## HgMg3STe3 (Amm2, orthorhombic)
vdW-DF2 results
ΔHf: -0.8 eV per atom

## Hf2Pd (I4/mmm)
DFT-HSE06 results
ΔHf: -0.6 eV per atom